DFT results

compound & symmetry & case & functional & calculated E$_{g}$ [eV] \\
\hline
Ru$_{2}$V$_{3}$ & C2/c & using the V$_{3}$Co$_{2}$ cell parameters & HSE & 0.00 \\